DFT results

C8H34Co4N4O18P6 (#2) by HSE06 → computed band gap 5.2 eV
InIrS (#31) by r2SCAN → electron mass (along a) 0.46 m_e, electron mass (along c) 1.1 m_e, electron mass (along b) 2.0 m_e
Au2BaCaGa2 (#164) by r2SCAN → quadrupole coupling size (Ca) 0.798 MHz, highest NQR line (Ca) 0.171 MHz, field gradient Vzz (Ga) 10.6 ×10²¹ V/m², field gradient's asymmetry (Ga) 0.00, quadrupole coupling size (Ga) 43.7 MHz, highest NQR line (Ga) 21.8 MHz
Bi3InS6 (#160) by r2SCAN+rVV10 → electron effective mass 0.26 m_e
AgGa4Ir3Sr2 (#115) by r2SCAN → formation energy -0.5 eV/atom
Ca7Mn6O22SrTi2 (#1) by r2SCAN+U → states at the Fermi level per eV per atom of its element (Sr 4d) 0.007, states at the Fermi level per eV per atom of its element (Ca 3d) 0.003, states at the Fermi level per eV per atom of its element (Mn 3d) 0.15, states at the Fermi level per eV per atom of its element (Ti 3d) 0.007, states at the Fermi level per eV per atom of its element (O 2p) 0.027
BiCoSnO5 (C2/c) by r2SCAN+U → electrons per atom (filled shells, Bi 6s) 1.9, band centre from the valence band top (filled shells, Bi 6s) -8.76 eV, electrons per atom (filled shells, Bi 6p) 1.2, band centre from the valence band top (filled shells, Bi 6p) -3.76 eV, electrons per atom (filled shells, Co 3d) 6.8, band centre from the valence band top (filled shells, Co 3d) -4.41 eV
FeLa2Si3 (#69) by r2SCAN → states at the Fermi level 0.30 per eV per atom
MgNi2H3 (Cmce) by r2SCAN → mean interband ε2 from 800 to 2500 nm 7.1
PRhY (#109) by r2SCAN → nearest neighbours (Rh–P) 2.32 Å, nearest neighbours (Y–P) 3.00 Å
Ba2CaZn6 (P6/mmm) by r2SCAN → mean Bader basin volume (Ba) 28.6 Å³, mean Bader basin volume (Ca) 16.6 Å³, mean Bader basin volume (Zn) 27.1 Å³
LaScNi17 (R3m) by r2SCAN → formation energy -0.1 eV/atom
IrRu3Sc4 (#139) by r2SCAN (remark: metallic, and in good metals electrons carry most of the heat) → bulk over shear modulus 2.38, longitudinal sound speed 5.38 km/s, transverse sound speed 2.79 km/s, mean sound speed 3.12 km/s, Debye temperature 367 K, minimum lattice thermal conductivity 0.95 W/(m K)
CoFe2 (#63) by r2SCAN → volume 11 Å³/atom
CuO6ScTe (#102) by r2SCAN → energy above hull 54 meV/atom, cohesive energy 4.72 eV/atom, density 5.53 g/cm³, formation energy with spin-orbit coupling -1.686 eV/atom
AuCuNb2S4 (#164) by r2SCAN → bulk over shear modulus 2.65, longitudinal sound speed 5.10 km/s, transverse sound speed 2.55 km/s, mean sound speed 2.86 km/s, Debye temperature 323 K, minimum lattice thermal conductivity 0.82 W/(m K)